First-principles data

With r2SCAN+rVV10, we obtain for Pt on Mg's site in MgZnSe2 (P-4m2) (an ordered alloy) (remark: this charge state isn't settled) a r_min(Pt–Se), charge state q = +2 of 2.45 Å, a Pt displacement from the ideal lattice site, charge state +2 of 0.02 Å, a r_min(Pt–Se), charge state q = +1 of 2.50 Å and a Pt displacement from the ideal lattice site, charge state +1 of 0.01 Å.